Simulation summary

r²SCAN+DMFT at 600 K with U = 7.3 eV, J = 0.83 eV and a fixed double counting, paramagnetic predicts that trigonal N6NaSc2Ti2V [P-3m1, trigonal] (u: 7.3, j: 0.83, double counting: fixed, bands: r2scan, kelvin: 600) has a paramagnet's gap by DMFT of 0.0 eV, a paramagnet's largest lasting local moment along one axis by DMFT of 0.76 μB and a largest instantaneous local moment along one axis by DMFT of 1.94 μB. r²SCAN+U gives TlCoF5 [C2/c] a calculated least direct gap of 1.16 eV. HSEsol predicts that cubic KNa2Sb [Fm-3m, cubic] has a calculated band gap of 1.45 eV. As measured, it has a band gap of 1.0 eV. DFT (r2SCAN) predicts that triclinic Mg2O12Zr5 [P-1, triclinic] has a formation energy of -3.54 eV/atom. DFT (r2SCAN) gives the (0 0 1) facet of orthorhombic ClFO2 [P2_12_12_1, orthorhombic] a surface energy of 0.05 J/m2. r²SCAN+U+rVV10 predicts that Ni3Mo5Cl24 [P-31m] has a shear modulus of 7 GPa and a Young's modulus of 19 GPa. DFT (r2SCAN) predicts that cubic Co2GeLi [Fm-3m, cubic] has a shear modulus of 105 GPa and a Young's modulus of 249 GPa. DFT (r2SCAN) gives trigonal K3Ni4O17Ta3 [P3m1, trigonal] a shear modulus of 115 GPa and a Young's modulus of 286 GPa. DFT (r2SCAN) gives the (0 1 1) facet of orthorhombic DyFe10Mo2 [Immm, orthorhombic] a surface energy of 2.19 J/m2. r²SCAN+U gives Ni5O4(AsO4)2 [C2] a largest atomic moment of 1.68 μB, a magnetisation of 0.12 T and a lead of parallel spins over the best other order of -3 meV per magnetic atom. DFT (r2SCAN) predicts that the (11-20) facet of rhombohedral O6RuSr4 [R-3c, rhombohedral] has an ionization potential of 2.18 eV. DFT (r2SCAN) predicts that Cu5O4F [P21/m] has a largest atomic moment of 0.64 μB, a magnetisation of 0.00 T, a size of the spin polarisation at Fermi level of 0.00 % and a lead of parallel spins over the best other order of -34 meV per magnetic atom. r²SCAN+rVV10 gives FeScAlCrTe6 [P21/m] a formation energy of -0.59 eV/atom. r²SCAN+rVV10 gives orthorhombic BaSe [Immm, orthorhombic] a shear modulus of 17 GPa and a Young's modulus of 45 GPa. DFT (r2SCAN) gives rhombohedral DyFeO3 [R3c, rhombohedral] a density of 7.65 g/cm³. Experiment gives DyFeO3 (perovskite, Pnma) a density of 7.82 g/cm³ (from unit-cell volume). r²SCAN+U predicts that NaCaFeO2F2 [P4/nmm] has a magnetic moment of 0.00 μB/atom.